Calculated properties

When La6FeSn2 intermetallic in Fm-3m is calculated with r2SCAN, for the best-conducting or the mean polarisation (remark: above a zero of ε1 at 0.60 eV that is too damped to count), the energy of the lowest plasmon for the best-conducting or the mean polarisation is 9.62 eV.
We ran a thermal average over PBEsol's bands (fitted to HSE06's) on ErAlO3 (erbium aluminum oxide) in Pnma and found that its electrons' conductivity mass on HSE06's bands is 1.620 mₑ.